Formula; Space group; Case; Functional; Computed band gap [eV]; experiment
MgZnPb₂Br₈; C2/m; -; rVV10; 2.32; -
TaNbSi₃C₅; P3m1; under an applied pressure of 1.5 GPa; HSE06; 0.00; -
WMoPt₄; P4/mmm; +1.6% uniaxial strain parallel to [001]; r²SCAN; 0.00; -
rutile magnesium fluoride; -; -; PBEsol; 6.92; band gap = 12.2 eV
ScPd₂Ag; P4/mmm; using the ScPd₂Cu cell parameters; HSE06; 0.00; -
Rh₆Al₂B; Fm3̄m; -; HSE06; 0.00; -
TaW₃CN₃; Pmm2; -; HSE06; 0.00; -
MgInAlTe₄; I4̄; -; HSE06; 2.25; -
OsSi₄As₄; P1; -; PBEsol; 1.19; -
Ba6Bi3IBr2; C2/m; on the lattice of Sr6Bi3IBr2; HSE06; 1.00; -
ZrFeRhGa; F-43m; +1.5% biaxial strain in the (001) plane, other dimensions held; PBEsol; 0.00; -
Cu4Zn2Si2Se5S3; P1; -; r²SCAN+D3(BJ); 1.27; -